Computed values

InAlAsSb (P-4m2) by MACE-MPA-0 (machine-learned potential) => lowest optical phonon at the zone centre (negative if imaginary) 47.12 cm⁻¹
InGaAsSb (Pmm2), under biaxial strain of -2.4% in the (001) plane by GGA-PBE => lowest optical phonon at the zone centre (negative if imaginary) 46.09 cm⁻¹
SnZn4S5 (I-4m2) by PET-MAD-S 1.6 (machine-learned potential) => lowest optical phonon at the zone centre (negative if imaginary) -52.59 cm⁻¹
hafnium(IV) oxide (P4_2/nmc) by PET-OMat-S (machine-learned potential) => lowest optical phonon at the zone centre (negative if imaginary) 54.34 cm⁻¹
lonsdaleite germanium, sheared by +1.5% between the [1-100] and [0001] axes by GFN1-xTB (tight binding) => lowest optical phonon at the zone centre (negative if imaginary) 49.15 cm⁻¹
TaRuRhCo (Pmmm) by PET-OMat-S (machine-learned potential) => lowest optical phonon at the zone centre (negative if imaginary) 127.1 cm⁻¹
nitrate of potash (R3m), uniaxial strain ε = +3% along [1-100] by GGA-PBE => lowest optical phonon at the zone centre (negative if imaginary) 63.03 cm⁻¹, mean electronic relative permittivity 2.126, long-wavelength refractive index (mean over directions) 1.458 [experiment: unstrained KNO3 (Pnma): refractive index 1.335 (at 589 nm, lower of two listed indices)]
GeBi2Te4 (R-3m), under biaxial strain of -1% in the (0001) plane by rVV10 => lowest optical phonon at the zone centre (negative if imaginary) 28.22 cm⁻¹
PtCuTe2 (P4/mmm) by PET-OMat-S (machine-learned potential) => lowest optical phonon at the zone centre (negative if imaginary) 18.94 cm⁻¹
Li2CuIn (Fm-3m) by GGA-PBEsol => lowest optical phonon at the zone centre (negative if imaginary) 89.97 cm⁻¹
Sn2GeSi (P3m1), +1.5% biaxial strain in the (0001) plane by GFN1-xTB (tight binding) => lowest optical phonon at the zone centre (negative if imaginary) 27.50 cm⁻¹
B3NP2 (P3m1) by PET-MAD-S 1.6 (machine-learned potential) => lowest optical phonon at the zone centre (negative if imaginary) 211.1 cm⁻¹
NiZnSn2 (P-3m1) by PET-OMat-S (machine-learned potential) => lowest optical phonon at the zone centre (negative if imaginary) 98.96 cm⁻¹
NiAs-type titanium monosulphide, under biaxial strain of +2.25% in the (0001) plane by LDA => lowest optical phonon at the zone centre (negative if imaginary) 255.3 cm⁻¹
YInGaN3 (I4mm) by SevenNet-l3i5 (machine-learned potential) => lowest optical phonon at the zone centre (negative if imaginary) -240.8 cm⁻¹
Fe3Pt3PdNi5 (Pm) by EAM (force field) => lowest optical phonon at the zone centre (negative if imaginary) 58.47 cm⁻¹